First-principles data

Formula, Space group, Functional, Hyperbolic bandwidth [eV], "Mean ε2 over 800–2500 nm (interband only, no Drude term)"
Mg14NiZn, Amm2, r2SCAN, 0.00, 68
orthorhombic Sr3Mg4Pt4, Immm, r2SCAN, 0.00, 31
tetragonal Mg5Ag4Sn, P4/mmm, r2SCAN, 0.00, 46
tetragonal Ca2SnGe2, P4/mbm, r2SCAN, 0.00, 27
tetragonal Y2PdZn, P4/mmm, r2SCAN, 0.00, 33
tetragonal Y4ScTe5, I4/mmm, r²SCAN+rVV10, 0.26, 21
orthorhombic YGaSi, Imma, r2SCAN, 0.00, 40
hexagonal La2Ag6Al9, P6/mmm, r2SCAN, 0.00, 43
orthorhombic PtAu2Zn6, Fmmm, r2SCAN, 0.00, 43
tetragonal CaCu4Zn4, I4/m, r2SCAN, 0.00, 38
tetragonal MgAg4Ga2, I4/mmm, r2SCAN, 0.00, 61
monoclinic Zr8C3N4, C2/m, r2SCAN, 0.00, 34
hexagonal Y4InC2Bi, P-6m2, r2SCAN, 0.28, 19
NdS2, P4/nmm, r2SCAN, 1.82, 0.93
Mg3Ag4Ga, I4/mmm, r2SCAN, 0.00, 29
orthorhombic Mg5AuGa2, Pbam, r2SCAN, 0.00, 66
tetragonal Ba2CaMg, P4mm, r2SCAN, 0.00, 31
tetragonal HoRh2Si2, I4/mmm, r2SCAN, 0.00, 32
La8Ir3Au3N, R-3m, r2SCAN, 0.00, 33
tetragonal Y4RuIr3, P4/mmm, r2SCAN, 0.00, 44
tetragonal CaMg2Ag2, I4/mmm, r2SCAN, 0.00, 38
monoclinic CaRhGe, P2_1/c, r2SCAN, 0.00, 31
tetragonal Ta2Sn, I4/mmm, r2SCAN, 0.00, 29
orthorhombic CaPdGa2, Cmcm, r2SCAN, 0.00, 29